[DD-PBE0 on HSE06 geometries] wurtzite ZnO [P63mc], Cu on Zn's site next to In on Zn's site, charge +1, spin 1/2, about C1 symmetry: total spin-up minus spin-down population of the Cu atoms = 0.78 electrons, total spin-up minus spin-down population of the In atoms = 0.00 electrons, total spin-up minus spin-down population of the O atoms = 0.21 electrons, total spin-up minus spin-down population of the Zn atoms = 0.01 electrons
[r2SCAN on HSE06 geometries] zinc-blende GaP [F-43m], Cu on Ga's site, charge 0, spin 1, about C3v symmetry (remark: sensitive to the k-mesh): total spin-up minus spin-down population of the Cu atoms = 0.37 electrons, total spin-up minus spin-down population of the Ga atoms = 0.18 electrons, total spin-up minus spin-down population of the P atoms = 1.45 electrons